r2SCAN meta-GGA gives Mg4Ir2GeSi in P-6m2 a plasma energy ħω_p along a of 6.2 eV and a ħω_p,c of 1.0 eV.

DFT (PBEsol) gives Fe11Si5 in Pm-3m a majority-spin plasma energy of 2.1 eV, a density of states at the Fermi energy in the majority spin channel of 0.93 per eV per atom, a majority-spin electron–phonon coupling constant λ of 0.57, a λtr (majority spin) of 0.65, a ħω_p (minority spin) of 1.2 eV and a density of states at the Fermi energy in the minority spin channel of 0.13 per eV per atom.